Simulation summary

## Dy4Ga12Ni [No. 229]
r2SCAN results
distance between the nearest nickel and gallium atoms: 2.45 Å
Ga–Ga nearest-neighbor distance: 2.79 Å
distance between the nearest dysprosium and gallium atoms: 3.00 Å

## AgCsK4P2 [No. 194]
r²SCAN+rVV10 results
distance between the nearest silver and phosphorus atoms: 2.43 Å
distance between the nearest potassium and phosphorus atoms: 3.18 Å
distance between the nearest cesium and silver atoms: 3.32 Å

## Y4Cu3Zn [Pmmm]
r2SCAN results
distance between the nearest yttrium and copper atoms: 2.98 Å
distance between the nearest yttrium and zinc atoms: 3.02 Å

## SrMnInBr5 [C2/c]
r²SCAN+U+rVV10 results
distance between the nearest manganese and bromine atoms: 2.52 Å
distance between the nearest strontium and bromine atoms: 2.94 Å
distance between the nearest indium and bromine atoms: 3.07 Å

## Zr4PdZn [I422]
r2SCAN results
distance between the nearest palladium and zinc atoms: 2.63 Å
distance between the nearest zirconium and palladium atoms: 2.87 Å

## CaF6V [No. 2]
r²SCAN+U results
distance between the nearest vanadium and fluorine atoms: 1.84 Å
distance between the nearest calcium and fluorine atoms: 2.24 Å

## BPt3Zn [No. 12]
r2SCAN results
distance between the nearest platinum and boron atoms: 2.15 Å
distance between the nearest platinum and zinc atoms: 2.58 Å

## PSeCl [C2/m]
r²SCAN+rVV10 results
distance between the nearest phosphorus and chlorine atoms: 2.07 Å
distance between the nearest phosphorus and selenium atoms: 2.30 Å